DFT results

- BeLiO₄V in I-4, +2.25% biaxial (100) strain at constant perpendicular cell length: DD-RSH-CAM calculated band-gap energy 7.5 eV
- CuNdSi in P6₃/mmc: DFT-HSE06 calculated band-gap energy 0.0 eV